Hf₃Rh₂Cu in P4/mmm was studied in HSE, where its calculated energy gap equals 0.00 eV.

Within GGA-PBEsol, Pb₇Sn₃ in C2/m is found to have a calculated energy gap of 0.00 eV.